Calculated properties

formula; symmetry; system; observed; functional; remark; result
type-II clathrate germanium; Fd-3m; P_Ge, site at 0.12 0.12 0.12, multiplicity 8, Wyckoff letter a; Ge (phase not stated): defect level below the conduction band = 12.89 meV, or 0.01289 eV (for P, 10 K, substitutional donor, photoconductivity), defect level below the conduction band = 0.012 eV (for P, 50 to 200 K, donor, electrical measurement); r2SCAN with HSE06 band edges; further charges may be stable; "(1+/0) defect level above the top of the valence band 1.40 eV; (1+/0) defect level below the bottom of the conduction band 0.02 eV"
stannite-type copper zinc tin sulphide; -; Sb_Sn; -; HSE06; -; "(1+/0) defect level above the top of the valence band 0.57 eV; (1+/0) defect level below the bottom of the conduction band 0.59 eV; (0/1-) defect level above the top of the valence band 1.11 eV; (0/1-) defect level below the bottom of the conduction band 0.05 eV"
Sr2Bi2O2Se3; C2/m; Vac_O; -; DD-RSH-CAM; further charges may be stable; "(2+/0) defect level above the top of the valence band 0.83 eV; (2+/0) defect level below the bottom of the conduction band 0.97 eV"
B3 beryllium telluride; -; I_Te; -; HSE06; further charges may be stable; "(1+/1-) defect level above the top of the valence band 2.61 eV; (1+/1-) defect level below the bottom of the conduction band 0.09 eV"